LDA on r2SCAN geometries gives the coherent (111) twin boundary in cubic Pt [Fm-3m, #225] (2% biaxial compressive strain in the plane) (remark: not checked against measurements) a fault energy per unit area of 118 mJ/m². r2SCAN meta-GGA predicts that the inversion domain boundary of the type IDB* on (10-10) in GaN [P63mc] (under 3% compressive strain along the plane's normal, counting the work against that constant stress) (remark: not checked against measurements) has a fault energy per unit area of 370 mJ/m². RPBE on r2SCAN geometries predicts that the intrinsic stacking fault on (111) in Au [Fm-3m] (under 2% compressive biaxial strain in the plane) (remark: not checked against measurements) has a fault energy per unit area of 5.6 mJ/m². HSE06 on r2SCAN geometries gives the ISF lying in the (111) plane of cubic GaSb [F-43m, #216] (2% biaxial tensile strain in the plane) (remark: not checked against measurements; the cell has little or no gap) a fault energy per unit area of 54.2 mJ/m².